crystal, symmetry, case, method, remark, result
polar orthorhombic (Pca21) HfO₂ with Sc on 6.25% of the cation sites and Nb on 6.25% of the cation sites, -, "fully relaxed, one Hf₂₈Sc₂Nb₂O₆₄ special quasirandom structure (SQS), single-domain, x_1 along the long axis and x_3 along P, with P referenced to fluorite", DFT (PBEsol), not checked against measurements, elastic stiffness coefficient c11 (Voigt notation) 379 GPa; elastic stiffness coefficient c22 (Voigt notation) 392 GPa; elastic stiffness coefficient c33 (Voigt notation) 383 GPa; elastic stiffness coefficient c23 (Voigt notation) 128 GPa; elastic stiffness coefficient c13 (Voigt notation) 113 GPa; elastic stiffness coefficient c12 (Voigt notation) 147 GPa
"HCl-adsorbed Si(100) (θ = 6.8 HCl/nm², clean starting surface: p(2×2), buckled dimers)", -, "removal of one surface atom as SiCl3(g), cell area 1.18 nm²", RPBE//r2SCAN+rVV10, "not checked against measurements; a rebuilt layer, which a real surface needn't reach; an upper bound", "energy cost of removal at the easiest site found, with any ligands abstracted from the surface 2.22 eV"
YPtAl, "Pnma, No. 62", "geometry optimized at the r²SCAN level, axis convention b < a < c", LAK, -, "ρ₀λ product along a (constant mean free path approximation) 17.4 ×10⁻¹⁶ Ω m²; product of bulk resistivity and electron mean free path for current along b, with constant mean free path 16.7 ×10⁻¹⁶ Ω m²; ρ₀λ product along c (constant mean free path approximation) 24.8 ×10⁻¹⁶ Ω m²; product of bulk resistivity and electron mean free path ρ_0λ (constant λ, conductivity averaged over directions) 19.0 ×10⁻¹⁶ Ω m²"
W(110) with 0.9 F per nm² on its terrace, -, "etch step *WF2 + *F → WF3(g) (the W is an adatom, and takes F from the terrace), 1.13 nm² cell", transition-state theory on r2SCAN+rVV10, not checked against measurements; a higher saddle may lie on the way; the products lie above the transition state, log10 of the barrier-crossing rate constant in s⁻¹ at 25 °C -0.3; log10 of the barrier-crossing rate constant in s⁻¹ at 250 °C 5.4; log10 of the barrier-crossing rate constant in s⁻¹ at 600 °C 8.5